Calculated properties

The W–S complex (W(Hf)–S(O)) in monoclinic HfO2 (S = 3/2 center of charge -1 and roughly C1 symmetry, on the O site coordinated by 3 Hf at 2.08 Å on average) was studied in DFT-HSE06, where its N↑ − N↓ summed over all Hf atoms equals 0.14 electrons, its N↑ − N↓ summed over all O atoms equals 0.59 electrons, its N↑ − N↓ summed over all S atoms equals 0.08 electrons and its N↑ − N↓ summed over all W atoms equals 2.20 electrons. An H atom (neighbours Ga at 1.61 Å (which has 3 O), In at 2.02 Å (4 O); nearest O at 2.40 and 2.51 Å) at an O vacancy with one H 4.1 Å away (charge 0; as H on metal; the missing O was bonded to 1 In, 1 Ga and 1 Zn; the metals nearest to the vacant site are In at 2.2 Å, Zn at 2.3 Å, In at 2.5 Å, Zn at 2.5 Å and Zn at 3.2 Å) in amorphous InGaZnO4 (cooled at 3 K/ps) was studied in DFT-r2SCAN (remark: a learned potential made the glass; the structure isn't a minimum in HSE06; it may ionize in a larger cell; this form is never the stable one in HSE06), where its s-channel spin population in the atom's projector augmented-wave sphere equals 0.004 electrons. Within DFT-r2SCAN, an O atom (bonded to 3 Ga; 3.35 Å from the defect) at an O vacancy (charge 0; the missing O was bonded to 3 Ga; nearest metals Ga at 1.4 Å, Ga at 1.5 Å, Ga at 2.8 Å, Ga at 3.2 Å and Ga at 3.3 Å) in a-Ga2O3 (remark: such values missed their lab check; a learned potential made the glass) is found to have a ¹⁷O C_Q of 4.27 MHz and an electric field gradient asymmetry parameter of 0.57. the SiF3-Si(SiH3)2GeH3 SiGe cluster model with its Si-Si bond oxidized by peroxyacetic acid in aqueous solution (1 M etchant, +3 explicit H2O, multi-step oxidation) was studied in r2SCAN-D4/SMD//B3LYP-D4 (remark: this method missed its lab check), where its G_rel of the reactant complex (RC) at 25 °C, with the infinitely separated reactants set to zero equals 25.5 kJ/mol, its activation free energy ΔG‡ from the isolated reactants to TS1 at 25 °C (H transfer with formation of the Si-O bond) equals 25.1 kJ/mol, its ΔG(INT) vs. separated reactants (adduct, 25 °C) equals 8.6 kJ/mol, its Gibbs free energy of TS2 (Si–O formation, Si–Si and O–O cleavage, H transfer) relative to the separated reactants at 25 °C equals 4.1 kJ/mol and its Gibbs energy ΔG of the post-reactive complex relative to the reactants at infinite separation (25 °C) equals -476.9 kJ/mol. gaseous GaH(OMe)2 (name: hydridodimethoxogallium) was studied in binary-encounter-Bethe (BEB) theory on G0W0 levels//ωB97X-D3(BJ) (remark: not checked against measurements), where its Maxwellian-averaged ionization rate coefficient at an electron temperature of 2 eV equals 2.3e-16 m³/s, its Maxwellian-averaged ionization rate coefficient at an electron temperature of 3 eV equals 2.1e-15 m³/s, its Maxwellian-averaged ionization rate coefficient at an electron temperature of 5 eV equals 1.5e-14 m³/s and its Maxwellian-averaged ionization rate coefficient at an electron temperature of 10 eV equals 8.1e-14 m³/s. B-site Cr (Cr(B)) in cubic BN (charge +1, spin 1, about Td symmetry, nucleus: N with 3 B at 1.56 Å and 1 Cr at 1.77 Å, 1.77 Å from the atom with the most spin, mean of 4 alike) was studied in DD-PBE0 on HSE06 geometries, where its isotropic part of the nitrogen-14 hyperfine tensor equals -4.21 MHz, its nitrogen-14 anisotropic hyperfine parameter (A∥ − a)/2 equals -1.08 MHz, its quadrupolar coupling constant C_Q for nitrogen-14 equals -0.53 MHz and its Voronoi atomic spin population ρ equals -0.016 electrons. Within harmonic transition-state theory on rev-vdW-DF2, Hf(NH3)Br3* → HfBr3* + NH3* on Hf/N-terminated HfN(100) (remark: this method missed its lab check on barriers; a lower minimum than the products' lies just after the saddle) is found to have a common logarithm of the rate constant of the back reaction in s⁻¹ per site, at 300 °C and unit coverages of 7.1. The reaction Hf* + 4 F* + 4 HI(g) → HfI4(g) + 4 HF(g) at the added Hf atom (originally bonded to 6 F) on HfF4(100) with a single HfF4 unit added (1.52 nm^2 surface supercell) was studied in RPBE//r2SCAN+rVV10 (remark: r2SCAN+rVV10 missed its lab check on which materials etch), where its overall ΔE per removed atom equals 1.36 eV.